Calculated properties

Ta-Nb-Fe-Al compound Ta$_2$NbFe$_4$Al (space group P4/mmm), double counting: fixed, bands: r2scan, kelvin: 600; r²SCAN+DMFT at 600 K with a fixed double counting; minimum of the magnetic-ion character at the VBM and at the CBM (DMFT, 0 if gapless or if the gap is set by a wide band) 0.00 %